{"formula": "AuNiPd", "sg": "P4/nmm", "xc": "r2SCAN", "energy of formation [eV per atom]": -0.01}
{"formula": "Ho₂Na₃PrSe₆", "sg": "C2/m", "xc": "r2SCAN+rVV10", "energy of formation [eV per atom]": -1.97}
{"formula": "C₃Sc₂W₂", "sg": "C2/m", "xc": "r2SCAN", "energy of formation [eV per atom]": -0.51}
{"formula": "Br₂HgI₂Tl₂", "sg": "Ama2", "xc": "r2SCAN+rVV10", "energy of formation [eV per atom]": -0.68}
{"formula": "B₂EuO₆Rb₃", "sg": "Pnnm", "xc": "r2SCAN", "energy of formation [eV per atom]": -2.50}
{"formula": "silver tantalate", "sg": "P4/mbm", "xc": "r2SCAN", "energy of formation [eV per atom]": -2.23}
{"formula": "CGeTi₃", "sg": "Pnma", "xc": "r2SCAN", "energy of formation [eV per atom]": -0.86}
{"formula": "K₂PbPuTe₄", "sg": "P2/m", "xc": "r2SCAN+rVV10", "energy of formation [eV per atom]": -1.08}
{"formula": "C₉Zr₁₀", "sg": "C2/c", "xc": "r2SCAN", "energy of formation [eV per atom]": -0.99}
{"formula": "Gd₄PtSi₃", "sg": "Pm", "xc": "r2SCAN", "energy of formation [eV per atom]": -0.92}
{"formula": "Al₂AuLaRh", "sg": "P4/nmm", "xc": "r2SCAN", "energy of formation [eV per atom]": -0.92}
{"formula": "FePd₃Pt₄", "sg": "C2/m", "xc": "r2SCAN", "energy of formation [eV per atom]": -0.15}
{"formula": "Sc2Mn4Co3C3", "sg": "C2/c", "xc": "r2SCAN", "energy of formation [eV per atom]": -0.23}
{"formula": "Ag2Sc2US6", "sg": "C2/m", "xc": "r2SCAN", "energy of formation [eV per atom]": -1.52}
{"formula": "Sc7Co2Te2", "sg": "Imm2", "xc": "r2SCAN", "energy of formation [eV per atom]": -0.59}
{"formula": "NpP2S7", "sg": "Fddd", "xc": "r2SCAN+rVV10", "energy of formation [eV per atom]": -0.76}
{"formula": "ordered Cs₀.₅Rb₀.₃₇₅Na₀.₁₂₅Br", "sg": "R3̄m", "xc": "r2SCAN+rVV10", "energy of formation [eV per atom]": -1.95}
{"formula": "Cs₃I₉Li₂Sn", "sg": "P3̄m1", "xc": "r2SCAN+rVV10", "energy of formation [eV per atom]": -1.21}
{"formula": "AgInMg", "sg": "P6̄2m", "xc": "r2SCAN", "energy of formation [eV per atom]": -0.12}
{"formula": "C₆H₆NO₆P", "sg": "P2₁", "xc": "r2SCAN+rVV10", "energy of formation [eV per atom]": -0.64}
{"formula": "Ga₅IrY", "sg": "P4/mmm", "xc": "r2SCAN", "energy of formation [eV per atom]": -0.60}
{"formula": "Ba₃Nb₂O₉Y", "sg": "P3̄m1", "xc": "r2SCAN", "energy of formation [eV per atom]": -3.29}
{"formula": "MoSb₂", "sg": "C2/m", "xc": "r2SCAN", "energy of formation [eV per atom]": 0.01}
{"formula": "Cr₅Mo", "sg": "Cmmm", "xc": "r2SCAN", "energy of formation [eV per atom]": 0.08}
{"formula": "WMnPt2", "sg": "P4/mmm", "xc": "r2SCAN", "energy of formation [eV per atom]": -0.45}
{"formula": "Br₄RbSnTl", "sg": "I4mm", "xc": "r2SCAN+rVV10", "energy of formation [eV per atom]": -1.14}
{"formula": "CuS₅Sr₂Ta", "sg": "Cmc2₁", "xc": "r2SCAN", "energy of formation [eV per atom]": -1.54}
{"formula": "ErMoO4F", "sg": "P21/c", "xc": "r2SCAN", "energy of formation [eV per atom]": -3.10}
{"formula": "Mg30ZnCrO32", "sg": "P4/mmm", "xc": "r2SCAN+U", "energy of formation [eV per atom]": -2.95}
{"formula": "In₅Pd₆Sn", "sg": "Cmmm", "xc": "r2SCAN", "energy of formation [eV per atom]": -0.53}
{"formula": "IrMg₈Pd₂", "sg": "Immm", "xc": "r2SCAN", "energy of formation [eV per atom]": -0.40}
{"formula": "As₃Ba₈I₄P", "sg": "R3̄m", "xc": "r2SCAN+rVV10", "energy of formation [eV per atom]": -1.74}